First-principles data

HgPb3S4 (space group P4/mmm) by TASK → DOS near EF (about ±0.2 eV) 0.037 states/eV per atom
GeTiZr (space group P-62m) by optB88-vdW → DOS near EF (about ±0.2 eV) 0.689 states/eV per atom
Cr3Ru (space group Immm) by DFT-PBEsol → DOS near EF (about ±0.2 eV) 1.087 states/eV per atom, mean magnitude of the group velocity on the Fermi surface 3.281 10⁵ m/s, modulus of rigidity (Hill average) 128.1 GPa, Young's modulus E in the Hill approximation 335.3 GPa, Poisson's ratio (Voigt–Reuss–Hill average) 0.309, longitudinal sound speed in the polycrystalline material 7.165 km s⁻¹
HfRh6Ti (space group P4/mmm) by DFT (r2SCAN) → DOS near EF (about ±0.2 eV) 0.848 states/eV per atom
Pb7Sn3 (space group C2/m), +2% biaxial strain in the (001) plane by hybrid DFT (HSE06) → DOS near EF (about ±0.2 eV) 0.457 states/eV per atom, mean in-plane stress (negative in compression) 1.470 GPa
MgPd2 (space group Fd-3m) by DFT (r2SCAN) (remark: doubtful) → DOS near EF (about ±0.2 eV) 0.539 states/eV per atom
Mo6Ta (space group R-3m), +2% biaxial strain in the (0001) plane by DFT-PBEsol → DOS near EF (about ±0.2 eV) 0.533 states/eV per atom, energy relative to the unstrained structure 15.74 meV/atom, mean in-plane stress (negative in compression) 7.879 GPa
beta-Ti3Au (space group Pm-3n) by DFT-PBEsol → DOS near EF (about ±0.2 eV) 0.941 states/eV per atom, modulus of rigidity (Hill average) 80.05 GPa, Young's modulus E in the Hill approximation 204.5 GPa, stiffness matrix element C11 281.6 GPa, stiffness matrix element C12 88.66 GPa, stiffness matrix element C44 70.65 GPa